[r2SCAN] Pt at the coincidence-site-lattice interface Ru(0001)/bcc Ta(110), 0.76 nm² of interface per solute atom, supercell with 6:5 surface cells, rotation angle 19.5°, in-plane strains in Ta of 0.2% and -1.8% (remark: this method missed its lab check; an idealized interface, with no sites tried inside the Ta; the conductor would break within itself first): Rice-Wang change in the work of separation per solute atom (negative if embrittling) (solute on the Ru fracture surface) = -0.21 eV, change in the work of separation per area (solute on the Ru fracture surface) = -0.04 J/m²
[DD-PBE0 on HSE06 geometries] hexagonal La2O3 in P-3m1, N on O's site next to N on O's site, charge +1, spin 1/2, on the O site with 6 La at a mean 2.73 Å and the O site with 4 La at a mean 2.39 Å, about Cs symmetry, nucleus: La with 6 O at 2.33 to 2.73 Å and 1 N at 2.91 Å, 2.91 Å from the atom with the most spin, mean of 2 alike (remark: this charge is never the stable one; the isotropic part lacks core polarization): isotropic ¹³⁹La hyperfine coupling a = -1.29 MHz, axial ¹³⁹La hyperfine coupling b (A∥ = a + 2b) = 2.55 MHz
[ωB97M-V/C-PCM//B3LYP-D4] acidic Al–N hydrolysis (cluster: AlCl₂(H₂O)-NH₂, model for: AlN, etchant: aq. H₃O⁺), 3 extra explicit H2O, [etchant] = 1 M, hydrolysis pathway (remark: this method missed its lab check; the metal has fewer neighbors than in many solids, so may react far more easily than its film; the metal may hold too few waters; ωB97M-V's barriers on metals are below measured ones): Gibbs energy barrier at 25 °C (largest rise from the reactants or any minimum reached first) = 61.9 kJ/mol, log10 of the Eyring rate per bond in s⁻¹ (25 °C, 1 mol/L of etchant) = 1.9
[PBEsol] TiSi₂ in Fddd, randomly distributed substitutional Nb on Ti sites, 11.9 defects per 100 lattice sites, i.e. 36% of the Ti sublattice: shortest distance from Nb to the nearest Nb = 3.18 Å, shortest distance from Nb to the nearest Ti = 3.18 Å, shortest distance from Nb to the nearest Si = 2.56 Å, shortest distance from Ti to the nearest Ti = 3.18 Å, shortest distance from Ti to the nearest Si = 2.52 Å, shortest distance from Si to the nearest Si = 2.49 Å
[HSE06] cubic In₂O₃, Mo_In–Fᵢ center, charge 0, spin 1, on the In site with 6 O at a mean 2.19 Å, about C1 symmetry, nucleus: In with 6 O at 2.13 to 2.25 Å, 3.34 Å from the atom with the most spin: quadrupole coupling eQVzz/h of ¹¹⁵In = 153 MHz, field-gradient asymmetry η = 0.36, net spin on the atom (in its Voronoi cell) = 0.011 electrons, net s spin on the atom (in its PAW sphere) = 0.009 electrons, net p spin on the atom (in its PAW sphere) = 0.004 electrons
[r2SCAN+rVV10] (0001) surface of β-Si₃N₄ bearing 6.0 NH₂ and 6.0 NH per square nanometer, band of the antisymmetric Si-N stretch of N bonded to Hf and two Si (one mode per cell) at the reacting site after the step N-H* + N-HfCl3* → (N)2HfCl2* + HCl (earlier: HfCl4 binds at N-H and loses Cl as HCl), A_cell = 1.5 nm² (remark: such values missed their lab check in r2SCAN+rVV10; the product may have lower forms): harmonic wavenumber = 1103 cm-1, harmonic wavenumber with D in place of H = 1103 cm-1
[r2SCAN + transition-state theory with a kT/h prefactor] O vacancy near the SiO₂/Si(001) interface (model 3), 2.0 Å into the amorphous SiO2 from interface 1, total charge +1, reaction: among the atoms of Si-H-Si, a step that breaks Si-H and forms Si-Si and O-H (remark: one path at one site in one model; a more direct path may be much lower; not checked against measurements): log10 of the zero-point-corrected forward rate per second (at 125 °C) = -20.5, log10 of the zero-point-corrected forward rate per second (at 400 °C) = -6.6
[HSE06] hafnon (HfSiO₄), Mn_Hf, total magnetization (μB): 4 for q = +1, 3 for q = 0 (remark: the spin is unsure; such energies were too low in their lab check): vertical emission energy if radiative (electron capture at charge +1) = 5.47 eV, vertical photoionization energy (hole release from charge +1) = 1.77 eV
[RPBE//rev-vdW-DF2] reaction Ru(C6H6)(tmm)* + O* → Ru(cyclo[CCHCHCHCHCH])(tmm)* + OH* on Ru(0001) precovered with 10.1 O per nm², 1.59 nm² cell, tmm: trimethylenemethane (remark: only an estimate, as no saddle converged; the clean surface's cell may differ in width): energy of the transition state less that on the clean surface, both relative to the gas = 0.85 eV
[RPBE] theta-phase CuAl₂, (112)[11̄0] symmetric tilt GB, Zn on Cu site, areal solute density 1/0.83 nm⁻² (remark: not checked against measurements; the fracture surfaces are metastable): Rice-Wang change in the work of separation per solute atom (negative if embrittling) (solute at its most stable site on either fracture surface) = -0.29 eV
[r2SCAN] Ga₂O₃ with an amorphous structure, Ga atom (bonded to 4 O; 3.90 Å from the defect) at an O vacancy holding one H (charge +1; as H on metal; the missing O was bonded to 3 Ga; nearest metals Ga at 1.9 Å, Ga at 2.0 Å, Ga at 2.4 Å, Ga at 2.8 Å and Ga at 3.6 Å) (remark: not checked against measurements; a learned potential made the glass; without the cell's charged background, about 0.2 eV higher per unit of positive charge; with the core hole its sign may differ): initial-state Ga 1s binding-energy shift (relative to its element's mean in the defect-free film) = 0.13 eV, initial-state Ga 1s binding-energy shift (relative to the same atom without the defect) = 0.09 eV
[TASK] O vacancy near the Al₂O₃/As-terminated GaAs(001) interface, a-Al₂O₃, 4.7 Å from interface 1 = upper As-terminated GaAs(001) surface in contact with Al₂O₃, 2×Al coordination (remark: one site in one model; one charge is only metastable; a lower structure may be missing; the same calculation in HSE06 missed its lab check): transition level above valence band of GaAs (+2/+1) = -0.33 eV, transition level above valence band of GaAs (+2/0) = -0.66 eV